Calculated properties

We ran RPBE on r2SCAN geometries on substitutional antimony on an ruthenium site in a-Ru50Zr50 (averaged over sites) (remark: not checked against measurements; a learned potential made the glass; sites were chosen for an easy hop of the host's atom) and found that its migration barrier into a neighboring Ru vacancy is 0.85 eV. When Zn on Ru's site in amorphous Ru46W28N26 (mean over sites) is calculated with PBEsol on r2SCAN geometries (remark: not checked against measurements; a learned potential made the glass; only 1 site gave a value; sites were chosen for an easy hop of the host's atom), the migration barrier into a neighboring Ru vacancy is 0.22 eV and the ΔE_a vs Ru self-diffusion, vacancy hop (barrier difference − binding) is -0.66 eV. When substitutional bismuth on an ruthenium site in a-Ru50Ta50 (averaged over sites) is calculated with r²SCAN (remark: not checked against measurements; a learned potential made the glass; only 1 site gave a value; sites were chosen for an easy hop of the host's atom), the migration barrier into a neighboring Ru vacancy is 0.53 eV. When substitutional antimony on an ruthenium site in a-Ru72B28 (averaged over sites) is calculated with RPBE on r2SCAN geometries (remark: not checked against measurements; a learned potential made the glass; only 1 site gave a value; sites were chosen for an easy hop of the host's atom), the migration barrier into a neighboring Ru vacancy is 0.61 eV. When substitutional tungsten on an ruthenium site in a-Ru46W28N26 (averaged over sites) is calculated with RPBE on r2SCAN geometries (remark: not checked against measurements; a learned potential made the glass; only 2 sites gave a value; sites were chosen for an easy hop of the host's atom), the migration barrier into a neighboring Ru vacancy is 0.99 eV.